* Bi₂Sb₂S₃Te₂Se (space group Cm): r²SCAN (remark: doubtful: it includes the strain energy of another functional's geometry) formation energy -0.24 eV per atom
* CsRb3Au4 (space group Im-3m): PET-MAD-S 1.6 (machine-learned potential) formation energy -0.30 eV per atom
* indium gallium selenide (InGaSe₂) (space group P6₃mc), sheet, 1L: LDA (remark: doubtful: it includes the strain energy of another functional's geometry) formation energy -0.47 eV per atom
* Mo₂WGeSi₅ (space group Cm): PET-OMAD-S (machine-learned potential) formation energy -0.48 eV per atom
* In₂GaSe₂S (space group Cm), sheet, 1L: SevenNet-l3i5+D3(BJ) (machine-learned potential) formation energy -0.48 eV per atom
* magnesium zinc cadmium oxide (Mg₄Zn₂CdO₇) (space group C2/m): r²SCAN+rVV10 formation energy -2.32 eV per atom
* carobbiite (KF): PBE+D3(BJ) (remark: doubtful: it includes the strain energy of another functional's geometry) formation energy -2.80 eV per atom [lab value: formation enthalpy -563 kJ/mol (standard enthalpy)]
* bismuth tantalum selenide (BiTaSe₄) (space group Cm), sheet, 1L: MACE-MPA-0 (machine-learned potential) (remark: doubtful: it includes the strain energy of another functional's geometry) formation energy -0.44 eV per atom
* titanium cobalt palladium germanide (Ti₃CoPd₂Ge₃) (space group Amm2): PET-OMat-S (machine-learned potential) formation energy -0.64 eV per atom
* BiSbS₃, sheet: SevenNet-0 (machine-learned potential) formation energy -0.29 eV per atom
* Zr₂NbSiN₂ (space group Cm): r²SCAN (remark: doubtful: it includes the strain energy of another functional's geometry) formation energy -0.89 eV per atom
* WSeTe (space group P3̄m1): LDA (remark: doubtful: it includes the strain energy of another functional's geometry) formation energy -0.32 eV per atom
* TiNi₂AuZn₂ intermetallic (space group P4mm): GGA-PBE formation energy -0.29 eV per atom
* HfZrBr₃Cl₅ (space group P1): rVV10 (remark: doubtful: it includes the strain energy of another functional's geometry) formation energy -1.90 eV per atom
* ZrVTeS₇ (space group P1): GGA-PBE formation energy -0.72 eV per atom
* scandium aluminum bismuth oxide (ScAl₂BiO₆) (space group R3): GGA-PBE formation energy -2.59 eV per atom